{"formula": "ZB gallium arsenide", "case": "vacancy–tin defect pair (Vac_{Ga}–Sn_{Ga}), charge -1, spin 1/2, about C1 symmetry, nucleus: As with 3 Ga at 2.42 to 2.45 Å, 3.65 Å from the atom with the most spin", "xc": "PBEsol on HSE06 geometries", "remark": "probably depends on the cell's size; sensitive to the k-mesh; the isotropic part lacks core polarization; in a test radical the isotropic part was over 25% off the all-electron value", "⁷⁵As isotropic hfcc [MHz]": 94.5, "⁷⁵As anisotropic hyperfine constant b (A∥ = a + 2b) [MHz]": 18.0}